According to BEEF-vdW, CuAsSe4 [C2/m] (+3.6% [100]/[010] shear strain) has a DOS within ~0.2 eV of E_F of 0.528 states/eV per atom.

According to DFT-PBEsol, the Ca-Pb compound CaPb2 [R-3m] has a DOS within ~0.2 eV of E_F of 0.230 states/eV per atom, a mean Fermi velocity ⟨v_F⟩ of 5.155 10⁵ m/s, a Voigt–Reuss–Hill shear modulus of 18.34 GPa, a Hill-averaged Young's modulus of 46.45 GPa, an elastic stiffness constant C11 of 52.37 GPa and an elastic stiffness constant C12 of 22.25 GPa.

At the DFT (LDA) level, the Ti-Ni-Cu compound Ti2Ni3Cu3 [R32] shows a DOS within ~0.2 eV of E_F of 0.500 states/eV per atom.

According to DFT-HSE06, FeRh6Pd [Pmm2] (remark: not the ground state) has a DOS within ~0.2 eV of E_F of 0.471 states/eV per atom, a spin polarisation of the electronic states near the Fermi level of -27.26 % and a maximum local spin moment of 3.607 μ_B.